Computed values

* low-density amorphous structure of InGaZnO4 at 5.24 grams per cubic centimetre, O atom (bonded to 2 In and 1 Zn at 1.99 to 2.11 Å), defect-free quenched configuration #3: LAK on r2SCAN geometries (remark: such values missed their lab check; a learned potential made the glass) quadrupole coupling C_Q of ¹⁷O 3.22 MHz